Computed values

## ordered In0.5GaAl0.5O3 (No. 146), neutral Al vacancy defect (VAl), supercell of 40 atoms
GGA-PBE results
total spin magnetic moment of the cell: 3 Bohr magnetons
highest spin moment of any atom: 0.416 Bohr magnetons

## rubidium auride (RbAu) (No. 221), Pt on the Au site (PtAu), 25% Pt-doped
DFT-LDA results
remark: doubtful
total spin magnetic moment of the cell: 0.408 Bohr magnetons
highest spin moment of any atom: 0.311 Bohr magnetons

## corundum-type In2O3 (R-3c), neutral In vacancy, 30-atom cell
PBEsol+D3 results
total spin magnetic moment of the cell: 3 Bohr magnetons
highest spin moment of any atom: 0.559 Bohr magnetons

## 2H delafossite copper indium oxide, Pb on the In site (PbIn), site fraction 1/8
GGA-PBE results
remark: doubtful
total spin magnetic moment of the cell: 0.114 Bohr magnetons
highest spin moment of any atom: 0.012 Bohr magnetons

## CuAu-ordered Ga0.5Al0.5N, neutral N vacancy defect (VN), supercell of 32 atoms
GGA-PBE results
total spin magnetic moment of the cell: 0.969 Bohr magnetons
highest spin moment of any atom: 0.137 Bohr magnetons

## ordered W0.5Mo0.5O3, Nb on the W site (NbW) in a sheet, site fraction 1/4
GGA-PBEsol results
remark: doubtful
total spin magnetic moment of the cell: 0.334 Bohr magnetons
highest spin moment of any atom: 0.023 Bohr magnetons

## ordered Ga0.5Al0.5Te, neutral Ga-on-Te antisite (GaTe) (next to 3 Ga) in a sheet, -0.8% in-plane biaxial strain, 36-atom supercell
GGA-PBEsol results
remark: doubtful
total spin magnetic moment of the cell: 1 Bohr magnetons

## InGaBP3 (No. 156), neutral Ga vacancy defect (VGa), supercell of 24 atoms
PBE0 results
remark: doubtful
total spin magnetic moment of the cell: 0.500 Bohr magnetons
highest spin moment of any atom: 0.067 Bohr magnetons

## Ga4TeSeS2 (P3m1), neutral Ga vacancy (site 3 of 4), 32-atom cell
DFT-LDA results
remark: doubtful: the moment doesn't fit the electron count, so bands are partly filled on this k-mesh
total spin magnetic moment of the cell: 0.626 Bohr magnetons
highest spin moment of any atom: 0.069 Bohr magnetons

## α-cristobalite silica, Ga on the Si site (GaSi), 25% Ga-doped
GGA-PBE results
remark: doubtful
total spin magnetic moment of the cell: 1 Bohr magnetons

## 2H-copper aluminum oxide, Hg on the Al site (HgAl), -1% biaxial strain in the (0001) plane, 1/8 doping
GGA-PBEsol results
remark: doubtful
total spin magnetic moment of the cell: 0.120 Bohr magnetons
highest spin moment of any atom: 0.021 Bohr magnetons

## cassiterite (tin dioxide), N on the O site (NO), -0.8% biaxial strain in the (001) plane, 1/16 doping
GGA-PBEsol results
total spin magnetic moment of the cell: 1 Bohr magnetons